Relaxed structures from a DFT study of the aqueous cleavage of the Si-O bond of Si(OH)3-OAs(OH)2 (a cluster model of arsenic-doped oxide) by HO2⁻ (keeping its O-O bond); 3 further explicit waters

They can include metastable forms and fragments. Learned potentials proposed many of the starting structures.

The reactants' complex (1 As, 12 H, 11 O and 1 Si atoms, charge -1, singlet), relaxed in B3LYP-D4 in a continuum of water:
25
pbc="F F F"
O -3.082 -0.341 -1.229
As -1.748 -0.943 -2.273
O -0.866 0.663 -2.305
O -0.698 -1.786 -1.066
Si 0.211 -1.518 0.293
O -0.59 -0.756 1.437
O 1.59 -0.707 -0.15
O 0.791 -3.009 0.727
O -1.922 1.252 0.701
O -0.984 2.065 -0.036
O 1.773 0.162 -2.729
O 0.793 0.427 3.348
O 1.602 1.748 1.036
H -2.761 0.267 -0.513
H 0.081 0.519 -2.579
H -1.346 0.445 1.04
H 1.687 0.187 0.275
H 0.134 -3.694 0.916
H -0.924 1.595 -0.92
H 1.808 -0.245 -1.828
H 1.937 -0.567 -3.346
H 0.163 0.915 3.898
H 0.23 -0.069 2.676
H 0.711 1.965 0.68
H 1.411 1.424 1.948

The products' complex (1 As, 12 H, 11 O and 1 Si atoms, charge -1, singlet), relaxed in B3LYP-D4 in a continuum of water:
25
pbc="F F F"
O -1.338 -1.304 2.491
As -2.811 -1.071 1.391
O -2.607 -2.556 0.391
O -2.02 0.154 0.367
Si 1.559 0.13 0.766
O 1.153 -0.301 2.292
O 3.078 -0.477 0.54
O 0.476 -0.285 -0.317
O 0.67 2.531 1.052
O 1.89 1.793 0.753
O -0.119 -2.82 -0.675
O -0.078 3.333 -1.38
O 0.172 0.943 -2.616
H -1.584 -1.829 3.271
H -1.696 -2.655 -0.005
H 0.243 -0.678 2.403
H 3.474 -0.377 -0.338
H -1.062 -0.052 0.111
H -0.668 0.624 -2.98
H 0.164 -1.861 -0.58
H 0.555 3.951 -1.775
H -0.003 2.5 -1.918
H 0.399 2.856 0.143
H 0.298 0.436 -1.756
H -0.145 -2.987 -1.629

An intermediate (1 As, 12 H, 11 O and 1 Si atoms, charge -1, singlet), relaxed in B3LYP-D4 in a continuum of water:
25
pbc="F F F"
O -3.227 -0.316 -1.021
As -1.671 -0.995 -1.618
O -1.028 0.633 -2.175
O -0.763 -1.069 -0.058
Si -0.796 -0.288 1.447
O 0.186 -1.461 2.237
O 0.422 0.854 1.699
O -2.127 -0.646 2.418
O -1.903 1.1 0.809
O -1.215 2.132 0.052
O 1.91 -1.501 -0.836
O 2.979 0.087 1.185
O 1.564 0.211 -2.928
H -2.991 0.343 -0.313
H -0.092 0.524 -2.496
H -0.246 -2.321 2.324
H 0.216 1.684 1.229
H -2.905 -0.089 2.27
H -1.094 1.7 -0.84
H 0.976 -1.46 -0.531
H 2.396 -0.982 -0.153
H 3.443 0.864 0.841
H 2.07 0.411 1.416
H 1.779 -0.407 -2.18
H 2.116 0.993 -2.776
